First-principles data

(101) face of alpha-cristobalite SiO2 carrying 4.9 hydroxyls per square nanometre as single silanols, C atom (in C5H14InO; bonded to 3 H and C; one of 2 alike) of reacted InMe2(OiPr) (turned into C5H14InO (with H from the slab, on O)), areal coverage of 0.61 per square nanometer by HSE06 ΔSCF on r2SCAN+rVV10 geometries (remark: its lab check passed, but had no case like this; other products may be lower) → C 1s core-level binding energy (CLBE, from the surface's pre-adsorption vacuum level, aligned to one measured peak) 290.72 eV